Simulation summary

HSE06 run on BiSI (space group Pmmn) finished: calculated VBM–CBM gap = 1.97 eV [lab value: BiSI (Pnma): optical gap = 1.64 eV (optical absorption)]
r2SCAN run on Ti2AlO (space group P63/mmc, no. 194) finished: calculated VBM–CBM gap = 0.00 eV
HSE06 run on SrCa2Cl6 (space group P-31m, no. 162) finished: calculated VBM–CBM gap = 6.99 eV
r2SCAN run on Na4ZnPBr3 (space group P63/mmc, no. 194) finished: calculated VBM–CBM gap = 1.91 eV